Ca2MgAu4Zn3 [P-4m2]
functional: DFT (r2SCAN)
worst-axis resistivity scaling figure of merit ρ0 × λ: 18.6 ×10⁻¹⁶ Ω m²